crystal & symmetry & case & method & remark & substitution energy [eV] \\
\hline
MgZnO2 & Cm & Cd substituting for Mg (site 2 of 3), 1 in 6 & PET-MAD-S 1.6 (machine-learned potential) & - & 3.57 \\
monoclinic ordered In0.8Ga0.2Sb & #8 & Cd substitutional on In (site 3 of 4), sublattice concentration 1/12 & r²SCAN & doubtful: it includes the strain energy of another functional's geometry & 0.67 \\
marcasite-type RuSb2 & Pnnm & Fe substituting for Ru, 1 in 8 & PBEsol & - & 0.58 \\
C14 zirconium dialuminide & #194 & Si substitutional on Al (site 1 of 2), sublattice concentration 1/24 & PBEsol & - & -0.01 \\
cubic Li3SbTe4 & #215 & As substitutional on Te, sublattice concentration 1/16 & MACE-MPA-0 (machine-learned potential) & - & 1.27 \\
SiGe & Cm & Pb substituting for Ge (site 2 of 7), 1 in 21 & LDA & doubtful: it includes the strain energy of another functional's geometry & 0.99 \\
hexagonal ordered WS1.5Se0.5 & #187 & Sb substitutional on S (site 3 of 3), sublattice concentration 1/18 & PET-OMat-S (machine-learned potential) & doubtful: it includes the strain energy of another functional's geometry & 2.11 \\
GaAs & P3m1 & P substituting for As, 1 in 18 & SevenNet-0 (machine-learned potential) & - & -0.16 \\
tetragonal zirconium(IV) oxide & #137 & Ti substitutional on Zr, sublattice concentration 1/8 & PET-OMat-S (machine-learned potential) & - & 1.49 \\
monoclinic PtSTe & #8 & P substitutional on Te (site 2 of 3), sublattice concentration 1/12 & PBEsol & - & 0.02 \\
trigonal BaNa2S2 & #164 & Se substitutional on S, sublattice concentration 1/12 & PBEsol & - & 0.16 \\
Sn2S2SeTe & P3m1 & Sb substituting for Te, 1 in 4 & MACE-MPA-0 (machine-learned potential) & doubtful: it includes the strain energy of another functional's geometry & 0.29 \\
β-plumbous oxide & - & In substitutional on Pb, sublattice concentration 1/16 & r²SCAN+rVV10 & doubtful: it includes the strain energy of another functional's geometry & 0.50 \\
rhombohedral ordered AlAs0.75Sb0.25 & #160 & Te substitutional on As (site 2 of 3), sublattice concentration 1/12 & PBE & doubtful & 1.01 \\
orthorhombic sodium nitrite & #44 & S substitutional on N, sublattice concentration 1/8 & PBE & doubtful: it includes the strain energy of another functional's geometry & -1.08 \\
trigonal Al2BAs3 & #156 & Ge substitutional on As (next to 1 B), sublattice concentration 1/12 & LDA & doubtful: it includes the strain energy of another functional's geometry & 1.36 \\
hexagonal thallous arsenate & #173 & Sn substitutional on As, sublattice concentration 1/4 & SevenNet-l3i5 (machine-learned potential) & - & 1.27 \\
trigonal Mg3Hg2ZnS6 & #156 & Li substitutional on Hg (site 1 of 2), sublattice concentration 1/6 & PBE & - & -1.06 \\
rhombohedral Li2ZrTeO6 & #146 & Ni substitutional on Li (site 2 of 2), sublattice concentration 1/8 & PBE & - & 3.79 \\
cubic Y3SiN4Br & #215 & In substitutional on Y, sublattice concentration 1/12 & MACE-MPA-0 (machine-learned potential) & - & 4.05 \\
trigonal NiCuAl3 & #156 & Si substitutional on Al (next to 6 Al, 2 Cu and 3 Ni), sublattice concentration 1/18 & PET-OMAD-S (machine-learned potential) & - & 0.39 \\
monoclinic Ga2Al2SiO8 & #8 & Hg substitutional on Al (6-fold site), sublattice concentration 1/4 & PBE & - & 8.81 \\
HfNi5 & F-43m & Pt substituting for Ni (6-fold site), 1 in 20 & BLYP & doubtful: it includes the strain energy of another functional's geometry & -0.37 \\
orthorhombic ordered Hf0.5Ti0.5S2 & #65 & vanadium substitutional on Hf, sublattice concentration 1/4 & vdW-DF-cx & doubtful: it includes the strain energy of another functional's geometry & 2.26 \\
monoclinic InGa2P3 & #8 & As substitutional on P (next to 3 Ga and 1 In), -3.6% equibiaxial strain in (11-20) ∥ cubic {110}, replacing 1 in every 12 & PW91 & doubtful: it includes the strain energy of another functional's geometry & 0.20 \\
tetragonal AgCuIn2Te4 & #82 & Cd substitutional on In (site 1 of 2), sublattice concentration 1/8 & TPSS & doubtful: it includes the strain energy of another functional's geometry & 0.19 \\
tetragonal dititanium carbide & #141 & N substitutional on C, sublattice concentration 1/8 & PBEsol & - & -2.25 \\
cubic Al3Zn & #221 & Cu substitutional on Al, sublattice concentration 1/24 & PET-OMat-S (machine-learned potential) & - & -0.22 \\
rhombohedral CdGePAs & #160 & Si substitutional on As, sublattice concentration 1/7 & PET-OMat-S (machine-learned potential) & - & 0.97 \\
MnP-type iron(III) phosphide & - & Te substitutional on P, +4.5% (001) epitaxial strain, dopant fraction 1/16 & PET-OMat-S (machine-learned potential) & - & 1.96 \\
stishovite (SiO2) & P42/mnm & N substituting for O, 1 in 16 & PBE & doubtful: it includes the strain energy of another functional's geometry & 4.24 \\
cubic rhenium(VI) oxide & - & Cl substitutional on O, sublattice concentration 1/24 & PBEsol & doubtful & 2.70 \\